Simulation summary

Within r2SCAN+U, CsNi2F6 (Fd-3m) (remark: metallic, and in good metals electrons carry most of the heat) is found to have a B/G of 2.06, a speed of sound (longitudinal) of 4.96 km s⁻¹, a shear wave velocity of 2.70 km s⁻¹, a v_m of 3.01 km s⁻¹, a Debye temperature of 367 K and an amorphous limit of the lattice thermal conductivity of 0.97 W/(m·K).
Within r2SCAN+rVV10, monoclinic Ba8AgN2 (C2/m, No. 12) (remark: metallic, and in good metals electrons carry most of the heat) is found to have a B/G of 2.32, a speed of sound (longitudinal) of 1.80 km s⁻¹, a shear wave velocity of 0.94 km s⁻¹, a v_m of 1.06 km s⁻¹, a Debye temperature of 84 K and an amorphous limit of the lattice thermal conductivity of 0.15 W/(m·K).
Ti2CoPt (P4/mmm) was studied in r2SCAN (remark: metallic, and in good metals electrons carry most of the heat), where its B/G equals 2.49, its speed of sound (longitudinal) equals 5.12 km s⁻¹, its shear wave velocity equals 2.62 km s⁻¹, its v_m equals 2.94 km s⁻¹, its Debye temperature equals 359 K and its amorphous limit of the lattice thermal conductivity equals 0.97 W/(m·K).
Within r2SCAN, tetragonal TmCo4B4 (P42/nmc, No. 137) (remark: metallic, and in good metals electrons carry most of the heat) is found to have a B/G of 2.04, a speed of sound (longitudinal) of 6.75 km s⁻¹, a shear wave velocity of 3.68 km s⁻¹, a v_m of 4.10 km s⁻¹, a Debye temperature of 578 K and an amorphous limit of the lattice thermal conductivity of 1.8 W/(m·K).